Computed values

At the r²SCAN+D4 level, monoclinic SbTe5 (P2/m) shows a density of 6.62 g/cm3, an E_hull (compound itself excluded from the hull) of 75 meV per atom and a density of states at the Fermi level of 0.42 per eV per atom. According to r²SCAN+rVV10, rhombohedral Sc5C (R-3m) has a density of 3.05 g/cm3, an E_hull (compound itself excluded from the hull) of 38 meV per atom, a cohesive energy per atom of 5.05 eV atom⁻¹ and a density of states at the Fermi level of 0.71 per eV per atom.